DFT results

Task: estimate the HSE06 result for A15 V$_{3}$Ge (shear strain of +2.4% between the [001] and [110] directions).
Answer: DOS near E$_{F}$ (about ±0.2 eV) 0.947 states/eV per atom, strain energy per atom 0.073 meV per atom and τ 0.986 GPa

Task: estimate the PBEsol result for NiP$_{2}$ [Pnnm].
Answer: DOS near E$_{F}$ (about ±0.2 eV) 0.256 states/eV per atom, modulus of rigidity (Hill average) 86.43 GPa, Hill Young's modulus E$_{H}$ 219.6 GPa, VRH Poisson's ratio 0.271, longitudinal sound velocity v$_{l}$ (polycrystalline) 7.435 km s⁻¹ and shear sound speed (polycrystalline) 4.170 km s⁻¹

Task: estimate the optB88-vdW result for Ba$_{2}$Zn$_{4}$Bi$_{3}$P [C222] (remark: doubtful).
Answer: DOS near E$_{F}$ (about ±0.2 eV) 0.247 states/eV per atom

Q: What does HSE03 give for ScFe$_{2}$In [Fm$\bar{3}$m]?
A: The DOS near E$_{F}$ (about ±0.2 eV) is 0.818 states/eV per atom, the spin polarisation of the electronic states near the Fermi level is -56.95 % and the maximum spin magnetic moment on a single atom is 3.154 μB.

Q: What does r²SCAN give for HfZrMoZn [P4mm]?
A: The DOS near E$_{F}$ (about ±0.2 eV) is 0.849 states/eV per atom, the ⟨v$_{F}$⟩ is 3.890 10⁵ m/s, the directionally averaged bare plasma frequency is 4.786 eV, the bare in-plane plasma frequency ω$_{p}$,ab is 5.122 eV, the free-carrier plasma energy in the c direction is 4.032 eV and the mean ρ$_{0}$ × λ over crystal directions is 9.819 10⁻¹⁶ Ω m².

Task: estimate the r²SCAN result for AuGa$_{7}$ [Fm$\bar{3}$m].
Answer: DOS near E$_{F}$ (about ±0.2 eV) 0.314 states/eV per atom

Task: estimate the TM result for GaMg$_{2}$Ge [R3m].
Answer: DOS near E$_{F}$ (about ±0.2 eV) 0.398 states/eV per atom and ⟨v$_{F}$⟩ 7.974 10⁵ m/s

Q: What does HSE06 give for Hf$_{2}$ZrVN$_{4}$ [Pmmm] (lattice parameters set to Hf$_{2}$ZrTiN$_{4}$ values)?
A: The DOS near E$_{F}$ (about ±0.2 eV) is 0.186 states/eV per atom, the spin polarisation of the electronic states near the Fermi level is -13.26 % and the maximum spin magnetic moment on a single atom is 2.088 μB.

Q: What does HSE06 give for anti-ThCr2Si2-type La$_{2}$BiO$_{2}$ (+0.8% biaxial strain parallel to (001))?
A: The DOS near E$_{F}$ (about ±0.2 eV) is 0.130 states/eV per atom, the strain energy per atom is 1.356 meV per atom and the average in-plane normal stress (+ tensile, − compressive) is 1.118 GPa.

Task: estimate the HSE06 result for Ti$_{3}$NiN [Cmcm] (lattice parameters set to Zr$_{3}$NiN values).
Answer: DOS near E$_{F}$ (about ±0.2 eV) 0.556 states/eV per atom

Task: estimate the HSE06 result for NbCr$_{2}$C$_{2}$N [Amm2] (lattice parameters set to NbW$_{2}$C$_{2}$N values).
Answer: DOS near E$_{F}$ (about ±0.2 eV) 0.142 states/eV per atom

Task: estimate the HSE06 result for WPtRh [P4/nmm] (on the lattice of WPtCu).
Answer: DOS near E$_{F}$ (about ±0.2 eV) 0.696 states/eV per atom